First-principles data

Mn2AlB2 MAB phase | PBEsol | B0 240 GPa
cubic perovskite KBiO3 (Pm-3m, cubic) | r2SCAN | B0 107 GPa
Ba1 Br1 Si1 (I-4, tetragonal) | r2SCAN | r2SCAN high-frequency relative permittivity 4.36
F3 N1 (Pnma, orthorhombic), (001) surface | r2SCAN+rVV10 | surface energy γ 0.1 J m-2
Ga2SeS (P63mc), (10-13) surface | r2SCAN+rVV10 (remark: may be polar) | surface energy γ 0.8 J m-2
Si2 W1 (C222, orthorhombic) | r2SCAN (remark: with spin-orbit coupling) | ΔE vs. competing phases 31 meV per atom
La2 Se4 Sr1 (I-42d, tetragonal) | HSE06 | total magnetic moment per atom 0.0 μB/atom
Ti3AsSe2 (P-6m2) | r2SCAN+rVV10 (remark: the magnetic order is undecided) | maximum local moment m_max 0.16 μ_B | Js 0.06 T | Fermi-level spin polarization magnitude 58 % | energy change from FM to the most stable non-FM ordering 3 meV per magnetic atom
half-Heusler HfIrBi (F-43m, cubic) | r2SCAN+rVV10, with independent particles | extinction coefficient κ of the film at a wavelength of 193 nm 3.20 | film n at 193 nm 2.04 | film thickness required to reach an optical density of 3 at 193 nm 32 nm
3C-SiC (F-43m), temperature: 300, carriers: electrons, doping: 19 | r2SCAN | AMSET n-type PF_best/PF_worst at 300 K and the optimal doping for the best axis 1.0 | peak n-type ZT at 300 K with an assumed lattice thermal conductivity 0.76 | deformation potential Ξ of the conduction band 3.7 eV | high-frequency dielectric constant used as input to AMSET 6.5 | low-frequency dielectric constant used as input to AMSET 9.8 | effective polar phonon energy 121 meV
As2 O2 Se1 (P1, triclinic) | r2SCAN+rVV10 | B0 18 GPa
Cd2 In1 Sb1 Te2 (Pmn2_1, orthorhombic) | r2SCAN | r2SCAN high-frequency relative permittivity 9.48
Ti3Mo (Immm), (102) surface | r2SCAN | surface energy γ 2.2 J m-2
Be2 Cu1 Ga1 Se4 (I-42m, tetragonal) | r2SCAN | phonon thermal conductivity κph in the direction where it is highest, from the Boltzmann equation with r2SCAN at 300 K 17.82 W/m·K
C2 N1 O2 Y6 (C2/m, monoclinic) | r2SCAN, with independent particles | extinction coefficient κ of the film at a wavelength of 248 nm 0.98 | film n at 248 nm 2.27
delafossite CuRhO2 (R-3m, rhombohedral), (01-12) surface | r2SCAN+U | surface energy γ 1.2 J m-2
Bi1 In1 Li2 S4 (P2/c, monoclinic) | r2SCAN | volume 20 Å^3/atom
Be10 O16 Si3 (P-4, tetragonal) | harmonic phonons in HSE06 (as a correction to r2SCAN's) | lowest ω_opt(Γ) from HSE06 (< 0 if imaginary) 153 1/cm | highest Γ-point phonon frequency without LO-TO splitting (HSE06) 1127 1/cm | minimum phonon frequency over cell-doubling q-points from HSE06 (negative values denote imaginary frequencies) 79 1/cm | HSE06 most negative phonon frequency (0 if no imaginary modes) 0 1/cm | HSE06 phonon cutoff frequency ω_max 1141 1/cm | average phonon frequency (HSE06) 606 1/cm
B4 Li1 Nb1 (P6/mmm, hexagonal), spin-orbit: if heavy | isotropic Eliashberg theory in r2SCAN | isotropic Eliashberg Tc (r2SCAN, SOC-corrected where applicable) 0.0 K
Ga1 Rb1 Sb4 (Pnma, orthorhombic), temperature: 300 | Boltzmann equation in PET-MAD, on a structure that the potential relaxed and DFT didn't | coherence (tunnelling) conductivity normalised to total κL at 300 K (BTE, MLIP force constants) 5.95 % | τ_4ph⁻¹/τ_tot⁻¹ for heat-carrying phonons at T = 300 K (machine-learned potential, Boltzmann equation) 14.6 % | thermal-conductivity-weighted median phonon mean free path at 300 K from the BTE with a machine-learning interatomic potential 15.5 nm | κ_lat (a axis, 300 K, MLIP-BTE) 0.71 W/m·K | lattice thermal conductivity along the b axis at 300 K from the Boltzmann transport equation with a machine-learning potential 2.52 W/m·K | κL,c(300 K) from MLIP + phonon BTE 0.58 W/m·K
Ba1 La2 Nb2 O12 W1 (C2/c, monoclinic), temperature: 600 | Boltzmann equation in r2SCAN | r2SCAN BTE mode-averaged phonon linewidth normalized by frequency at 600 K 10.66 %
K2 O6 S2 (P321, trigonal) | HSE06 | calculated electronic band gap 7.0 eV
Ag3 Li1 (I4/mmm, tetragonal), spin-orbit: if heavy | r2SCAN | electrical resistivity of a square nanowire 8 nm wide at 300 K (r2SCAN, with any SOC correction) 13.7 uOhm cm
Se1 Te2 (C2, monoclinic) | r2SCAN | E_form 0.0 eV/atom